Calculated properties

crystal	symmetry	case	measured	functional	remark	computed band gap [eV]
SrAg₂Te₂	P-3m1	-	-	r2SCAN+SOC	-	1.17
cotunnite-type manganese(II) fluoride	Pnma	(001) surface, film thickness 10.3 Å	bulk MnF2 (rutile, P42/mnm): band gap 9.0 eV	vdW-DF2	not the ground state; doubtful: the cells may differ in a second way, such as a distortion that only some of them made, so their differences needn't come from the stated change	1.62
CrFe₃Sb₄	P-3m1	-	-	HSEsol	-	0.00
Ti₃Co₂	P4/mmm	(110) surface, film thickness 8.3 Å	-	r2SCAN+rVV10	doubtful	0.00
RbSr2TaO5	Immm	(010) surface, 6.2 Å film	-	DFT (PBEsol)	-	2.33
ErPdAsP	P4/nmm	(100) surface, 3.9 Å film	-	GAM	-	0.00
Mg3Y2	P4/mmm	-	-	hybrid DFT (HSE06)	-	0.00
SrCuGe	I4₁md	-	-	vdW-DF3-opt1	-	0.00